First-principles data

Crystal & Space group & Case & Theory & Remark & Result \\
\hline
RbBe4P3 & R-3m & - & PBEsol & - & directional harmonic mean hole mass ⟨1/mh*⟩⁻¹ 0.399 m_0 \\
monoclinic LuScTa2O8 & P2 & -0.75% biaxial strain in the (100) plane & MACE-MPA-0 (machine-learned potential) & - & volume 12.2 Å3/atom \\
tetragonal Co4AgIr & P4/mmm & - & SCAN & - & magnetic moment per atom 1.33 μ_B/atom \\
HfZrCu2Ga2 & P-6m2 & P-6m2 order with 75% unlike pairs & r2SCAN+rVV10 & - & ΔHf -0.48 eV per atom \\
rhombohedral Co3Al3Si & R-3m & - & optB86b-vdW & - & magnetic moment per atom 0.11 μ_B/atom \\
cubic Sr6AlInO2 & Fm-3m & +1.5% biaxial strain in the (001) plane & r2SCAN-L & - & density of states N(E) averaged over approximately EF ± 0.2 eV 0.866 states/eV per atom \\
Ca4Sb2S & I-42d & +0.5% biaxial strain in the (001) plane & SevenNet-0 (machine-learned potential) & - & energy difference ΔE with respect to the unstrained lattice 0.348 meV per atom; mean biaxial stress (tension positive) 0.382 GPa \\
hexagonal ordered ScAs0.5Sb0.5 & P6_3/mmc & - & MACE-MPA-0 (machine-learned potential) & - & softest optical mode frequency at q = 0 (negative if unstable) 75.10 cm⁻¹ \\
rhombohedral Hg4SSe2Te & R3m & - & r2SCAN & - & volume 30.2 Å3/atom \\
tetragonal CaNi2Sb2O4Se2 & I4/mmm & -1.2% uniaxial strain along [110] & rev-vdW-DF2 & - & density of states N(E) averaged over approximately EF ± 0.4 eV 0.518 states/eV per atom; energy difference ΔE with respect to the unstrained lattice 1.318 meV per atom; longitudinal stress in uniaxial tension (+) or compression (−) -1.871 GPa \\
rhombohedral SmOH & R-3m & - & PBEsol & - & ΔHf -2.04 eV per atom \\
fcc neptunium dihydride & - & +1.6% biaxial strain in the (001) plane & PBEsol & not the ground state & volume 11.4 Å3/atom \\
trigonal W2SSe2Te & P3m1 & +1.6% biaxial strain in the (0001) plane, other dimensions held & HSE06+D3 & - & average nearest-neighbor distance 2.521 Å; shortest center-to-vertex distance in the W coordination polyhedron 2.431 Å; distance from W to its farthest first-shell neighbor 2.687 Å \\
orthorhombic Nb2TaVGe2 & Immm & on the lattice of Zr2TaVGe2 & PBEsol & - & Debye temperature from elastic constants 323.6 K \\
Cd4Hg2SeSTe4 & C222 & - & PBEsol+D3(BJ) & - & calculated Eg 0.00 eV \\
tetragonal Zr2FeNi9 & P4/mmm & - & PBEsol & - & ΔHf -0.32 eV per atom \\
hexagonal MnNiGe & P6_3/mmc & - & HSE06 & - & density of states N(E) averaged over approximately EF ± 0.2 eV 0.259 states/eV per atom; degree of spin polarisation around EF -13.89 %; highest spin moment of any atom 3.981 Bohr magnetons \\
cubic TiMnIrSn & F-43m & - & optB88-vdW+SOC & doubtful: the gap is so narrow that the bands may be inverted & electron band mass 1.55 m_0 \\
hexagonal MnCoGe & P6_3/mmc & - & PBEsol+DMFT & - & maximum PM-phase persistent d-shell moment 2.748 Bohr magnetons; largest instantaneous d-shell magnetic moment 3.091 Bohr magnetons \\
rhombohedral LuWN3 & R3c & - & PBEsol & - & total (electronic + ionic) dielectric constant 66.3 \\
orthorhombic ordered GeSe0.5Te0.5 & Pmn2_1 & - & r2SCAN+rVV10 & - & electron band mass 0.31 m_0 \\
trigonal Ba2SrScTi2O9 & P-3m1 & - & PBEsol & - & density of states N(E) averaged over approximately EF ± 0.4 eV 0.503 states/eV per atom \\
Ta2TiGe3C6 & P3m1 & - & HSE06 & - & volume 12.9 Å3/atom \\
trigonal Pb6SSe4Te & P3m1 & - & r2SCAN50 & - & calculated Eg 2.57 eV \\